Calculated properties

According to HSE06, AlIn₃N₃P (space group #156) has a V/N of 16.3 Å³ per atom.